Calculated properties

When a C atom (in C6H10; bonded to 2 C, and to Si of the surface) of reacted 3-hexyne (turned into C7H13 (with CH3 from the slab, on Si)) on α-cristobalite SiO₂(101) with OSiMe3 and OH coverages of 2.4 and 2.4 nm⁻² (coverage 0.61 per nm²) is calculated with r²SCAN ΔSCF on r²SCAN+rVV10 geometries (remark: not checked against measurements; one of several forms of this termination; other products may be lower), the core-level C 1s binding-energy shift (relative to C bonded to 2 C in gaseous hexyne) is -1.61 eV, the initial-state part of the C 1s shift (relative to C bonded to 2 C in gaseous hexyne) is -0.26 eV and the final-state (screening) part of the C 1s shift (relative to C bonded to 2 C in gaseous hexyne) is -1.35 eV.